Calculated properties

With PET-OMat-S (machine-learned potential), we obtain for NiIrGe2 (P21/m) a bulk modulus of 151 GPa.